First-principles data

La8PtAs3Te4 [R-3m] by optB88-vdW → DOS within ~0.4 eV of EF 0.580 states/eV per atom
BaMg8Al4 [I4/mmm], neutral Ba interstitial, 52-atom cell by r²SCAN-L → DOS within ~0.4 eV of EF 0.421 states/eV per atom
Ti2Si [I4/mcm], Zn substituting for Si, 1 in 8 by DFT (LDA) → DOS within ~0.4 eV of EF 0.853 states/eV per atom
LaPdGa [P-62m], point defect In_Pd (next to 3 Ga and 6 La), with 16.7% indium by hybrid DFT (HSE06) → DOS within ~0.4 eV of EF 0.527 states/eV per atom
Sc3SiS2 [Immm] by DFT-PBEsol → DOS within ~0.4 eV of EF 0.326 states/eV per atom
NiAu2Sn4 [C2/m] by SG4 → DOS within ~0.4 eV of EF 0.443 states/eV per atom
MgIn7 [Fm-3m], point defect v_In× (next to 10 In and 2 Mg), supercell of 32 atoms by hybrid DFT (HSE06) (remark: doubtful) → DOS within ~0.4 eV of EF 0.448 states/eV per atom
Ba2YPd3Sb4 [C222] by HSE03 → DOS within ~0.4 eV of EF 0.329 states/eV per atom
BaPtCu [P-6m2], neutral B interstitial, 24-atom cell by DFT (r2SCAN) → DOS within ~0.4 eV of EF 0.389 states/eV per atom
Fe5Co2Pd2Ni [P4/mmm] by hybrid DFT (HSE06) (remark: doubtful: it relaxed to a cell whose proportions differ from the given one's by over 8%) → DOS within ~0.4 eV of EF 0.405 states/eV per atom, spin polarization ratio near the Fermi energy -45.33 %, highest spin magnetic moment among all atomic sites 3.580 μB
Ra2HgAs2 [P4/mbm], point defect Si_As, 1 out of 12 by OFR2 → DOS within ~0.4 eV of EF 0.422 states/eV per atom
Ca2Zn7Al [P-4m2], point defect Ca_i×, supercell of 30 atoms by HSE12s → DOS within ~0.4 eV of EF 0.352 states/eV per atom
Fe13Ge3 [Pm-3m], Be substituting for Fe (site 1 of 4), 1 in 26 by rMS-RPBEl → DOS within ~0.4 eV of EF 0.796 states/eV per atom, spin polarization ratio near the Fermi energy -41.86 %, net spin magnetic moment per cell 58.58 μB, highest spin magnetic moment among all atomic sites 2.733 μB
Ta3Nb3W2C4 [P3m1], Pb substituting for Ta (site 2 of 3), 1 in 12 by SCAN+rVV10 → DOS within ~0.4 eV of EF 0.356 states/eV per atom
Y2TeS [P63/mmc] by hybrid DFT (HSE06) → DOS within ~0.4 eV of EF 0.262 states/eV per atom
Zr5C4N [C2/m], neutral C vacancy (site 1 of 2), 30-atom cell by DFT-PBEsol (remark: doubtful: it relaxed to a cell whose proportions differ from the given one's by over 8%) → DOS within ~0.4 eV of EF 0.234 states/eV per atom
Mn3Fe2Ge3 [P63/mcm], point defect Al_Ge, 1 out of 12 by hybrid DFT (HSE06) → DOS within ~0.4 eV of EF 0.269 states/eV per atom, spin polarization ratio near the Fermi energy -26.11 %, net spin magnetic moment per cell 59.87 μB, highest spin magnetic moment among all atomic sites 3.708 μB
OsTlOCl4, point defect P_O in a sheet, 1 out of 4 by DFT (LDA) → DOS within ~0.4 eV of EF 0.504 states/eV per atom
MgScPd6 [P4/mmm], point defect v_Pd× (next to 8 Pd and 4 Sc), supercell of 32 atoms by vdW-DF3-opt1 → DOS within ~0.4 eV of EF 0.785 states/eV per atom
Ti4AuZn [P4/mmm] by DFT (r2SCAN) → DOS within ~0.4 eV of EF 0.692 states/eV per atom
La2Ag2Al3 [C2/m] by DFT (r2SCAN) → DOS within ~0.4 eV of EF 0.591 states/eV per atom
Hf3Ta4C7 [P-1] by DFT (r2SCAN) → DOS within ~0.4 eV of EF 0.257 states/eV per atom
Sn2Si7C [R3m], N substituting for C, 1 in 4 by DFT (r2SCAN) → DOS within ~0.4 eV of EF 0.130 states/eV per atom
Rh2Pt [Pnma], point defect Rh_Pt×, supercell of 24 atoms by DFT (r2SCAN) → DOS within ~0.4 eV of EF 1.500 states/eV per atom
Ta2VMoC2 [P3m1], neutral vanadium-on-molybdenum antisite defect, supercell of 24 atoms by hybrid DFT (HSE06) → DOS within ~0.4 eV of EF 0.329 states/eV per atom
MoAl5 [R-3c], point defect Au_Mo, 1 out of 8 by BEEF-vdW → DOS within ~0.4 eV of EF 0.330 states/eV per atom
Ni12CrGe5 [P-62m], two solute atoms far from each other by DFT (LDA) → DOS within ~0.4 eV of EF 0.754 states/eV per atom, spin polarization ratio near the Fermi energy 20.97 %, net spin magnetic moment per cell 5.624 μB, highest spin magnetic moment among all atomic sites 2.338 μB
TiMoNi2Al4 [Pmm2], point defect v_Al× (next to 6 Al, 2 Mo, 2 Ni and 2 Ti), supercell of 32 atoms by SG4 → DOS within ~0.4 eV of EF 0.697 states/eV per atom
CaLaNi4In2 [Pmm2], point defect La_In× (site 1 of 2), supercell of 32 atoms by MS-B86bl → DOS within ~0.4 eV of EF 0.722 states/eV per atom
A15 W3Si, point defect v_W×, supercell of 32 atoms by r²SCAN+D3(BJ)+SOC → DOS within ~0.4 eV of EF 0.422 states/eV per atom
TiVW4N6 [Pm], neutral W vacancy (site 2 of 4), 24-atom cell by DFT (r2SCAN) → DOS within ~0.4 eV of EF 0.171 states/eV per atom
Mg2TiRh4In [P4/mmm], Sn substituting for In, 1 in 4 by DFT (r2SCAN) → DOS within ~0.4 eV of EF 0.245 states/eV per atom